First-principles data

SbOSe [C2] by r²SCAN+rVV10 → ⟨q_Bader⟩(Sb) 1.66 e, ⟨q_Bader⟩(O) -1.26 e, ⟨q_Bader⟩(Se) -0.39 e
Ta14Ni [P42/mnm] by r2SCAN → ⟨q_Bader⟩(Ta) 0.08 e, ⟨q_Bader⟩(Ni) -1.14 e
Th8HfS17 [C2/m] by r2SCAN → ⟨q_Bader⟩(Th) 2.36 e, ⟨q_Bader⟩(Hf) 2.08 e, ⟨q_Bader⟩(S) -1.23 e
radium nickel cobalt sulfide Ra₂NiCoS₄ [P4mm] by r2SCAN → ⟨q_Bader⟩(Ra) 1.52 e, ⟨q_Bader⟩(Ni) 0.74 e, ⟨q_Bader⟩(Co) 0.88 e, ⟨q_Bader⟩(S) -1.17 e
Sr₃Ag₂ intermetallic [P4/mbm] by r2SCAN → ⟨q_Bader⟩(Sr) 1.03 e, ⟨q_Bader⟩(Ag) -1.54 e
CsMo₃I₃Cl₄ [P3̄1c] by r²SCAN+U+rVV10 → ⟨q_Bader⟩(Cs) 0.84 e, ⟨q_Bader⟩(Mo) 1.04 e, ⟨q_Bader⟩(I) -0.56 e, ⟨q_Bader⟩(Cl) -0.57 e
Sr₂Cu₃O₄I₂ [I4/mmm] by r²SCAN+U → ⟨q_Bader⟩(Sr) 1.58 e, ⟨q_Bader⟩(Cu) 1.12 e, ⟨q_Bader⟩(O) -1.25 e, ⟨q_Bader⟩(I) -0.76 e
Sm3SbO3 [C2/m] by r2SCAN → ⟨q_Bader⟩(Sm) 2.00 e, ⟨q_Bader⟩(Sb) -1.70 e, ⟨q_Bader⟩(O) -1.43 e
Sr₃Mg₃Ga₈ intermetallic [Immm] by r2SCAN → ⟨q_Bader⟩(Sr) 1.30 e, ⟨q_Bader⟩(Mg) 1.02 e, ⟨q_Bader⟩(Ga) -0.87 e
Y3Ni7Cu2 [R-3m] by r2SCAN → ⟨q_Bader⟩(Y) 1.58 e, ⟨q_Bader⟩(Ni) -0.59 e, ⟨q_Bader⟩(Cu) -0.31 e
AuICl₄ [C2/c] by r²SCAN+rVV10 → ⟨q_Bader⟩(Au) 0.83 e, ⟨q_Bader⟩(I) 0.47 e, ⟨q_Bader⟩(Cl) -0.33 e
C₈H₁₈Cl₄Si₂ [P1̄] by r²SCAN+rVV10 → ⟨q_Bader⟩(Si) 2.16 e, ⟨q_Bader⟩(C) -0.19 e, ⟨q_Bader⟩(H) 0.02 e, ⟨q_Bader⟩(Cl) -0.77 e
CuSeO₄ [Pnma] by r2SCAN → ⟨q_Bader⟩(Cu) 1.34 e, ⟨q_Bader⟩(Se) 2.97 e, ⟨q_Bader⟩(O) -1.08 e
cesium lithium calcium bromide CsLi₃Ca₄Br₁₂ [Im3̄] by r²SCAN+rVV10 → ⟨q_Bader⟩(Cs) 0.84 e, ⟨q_Bader⟩(Li) 0.92 e, ⟨q_Bader⟩(Ca) 1.56 e, ⟨q_Bader⟩(Br) -0.82 e
Ac2N2Te [C2/c] by r2SCAN → ⟨q_Bader⟩(Ac) 1.92 e, ⟨q_Bader⟩(N) -1.24 e, ⟨q_Bader⟩(Te) -1.35 e
nickel tin fluoride NiSnF₄ [P1̄] by r²SCAN+U → ⟨q_Bader⟩(Ni) 1.50 e, ⟨q_Bader⟩(Sn) 1.62 e, ⟨q_Bader⟩(F) -0.78 e